Calculated properties

| crystal | space group | system | method | result |
|---|---|---|---|---|
| HfPtPdAu | I-4m2 | on the lattice of HfPtPdCu | r2SCAN | average distance from each atom to its closest neighbor 2.776 angstrom; average of the 12 shortest interatomic distances from the Au site 2.790 angstrom |
| Ba₂InPO₆ | Fm3̄m | with the lattice vectors of Ba₂InSbO₆ | r2SCAN | average distance from each atom to its closest neighbor 2.094 angstrom; average of the 6 shortest interatomic distances from the P site 1.818 angstrom |
| Ag2ZnSiS4 | Pc | -3% uniaxial strain along [001], other dimensions held | HSE06 | average distance from each atom to its closest neighbor 2.248 angstrom; distance from silver to the closest atom in its first coordination shell 2.507 angstrom; distance from silver to the furthest atom in its first coordination sphere 2.583 angstrom |
| Ti2InC | P63/mmc | -2.25% uniaxial strain along [0001], other dimensions held | r2SCAN | average distance from each atom to its closest neighbor 2.329 angstrom; distance from titanium to the closest atom in its first coordination shell 2.116 angstrom; distance from titanium to the furthest atom in its first coordination sphere 2.116 angstrom |
| alpha-Zn₂V₂O₇ | - | +3% biaxial (001) strain at constant perpendicular cell length | r2SCAN | average distance from each atom to its closest neighbor 1.753 angstrom; distance from oxygen to the closest atom in its first coordination shell 1.663 angstrom; distance from oxygen to the furthest atom in its first coordination sphere 1.780 angstrom |
| hexagonal InGaO₃ | P6₃/mmc | applied [0001]–[112̄0] shear of +2.25% | r2SCAN | average distance from each atom to its closest neighbor 1.985 angstrom; distance from gallium to the closest atom in its first coordination shell 1.917 angstrom; distance from gallium to the furthest atom in its first coordination sphere 1.958 angstrom |
| ordered In₀.₂Ga₀.₆Al₀.₂P | R3m | with the lattice vectors of InGa₃AlAs₅ | HSE06 | average distance from each atom to its closest neighbor 2.469 angstrom; average of the 4 shortest interatomic distances from the P site 2.500 angstrom |
| 1T-VSe2 | P-3m1 | +1.5% shear strain between [1-100] and [11-20] | r2SCAN+D3(BJ) | average distance from each atom to its closest neighbor 2.480 angstrom; distance from vanadium to the closest atom in its first coordination shell 2.480 angstrom; distance from vanadium to the furthest atom in its first coordination sphere 2.500 angstrom |
| CdI2-type SnSe₂ | - | applied [112̄0]–[11̄00] shear of +1.5% | HSE06+D3 | average distance from each atom to its closest neighbor 2.688 angstrom; distance from tin to the closest atom in its first coordination shell 2.688 angstrom; distance from tin to the furthest atom in its first coordination sphere 2.710 angstrom |
| W₂TiSi₂C₅ | R3m | uniaxially strained by +3% along [0001], zero transverse strain | r2SCAN | average distance from each atom to its closest neighbor 1.968 angstrom; distance from titanium to the closest atom in its first coordination shell 1.998 angstrom; distance from titanium to the furthest atom in its first coordination sphere 2.201 angstrom |
| TiIr2Ga | Fm-3m | on the lattice of MnIr2Ga | PBEsol | average distance from each atom to its closest neighbor 2.602 angstrom; average of the 8 shortest interatomic distances from the Ti site 2.602 angstrom |
| ordered Mg₀.₂Hg₀.₈S₀.₂Te₀.₈ | I4̄m2 | +1.5% biaxial (001) strain at constant perpendicular cell length | r2SCAN | average distance from each atom to its closest neighbor 2.786 angstrom; distance from tellurium to the closest atom in its first coordination shell 2.820 angstrom; distance from tellurium to the furthest atom in its first coordination sphere 2.871 angstrom |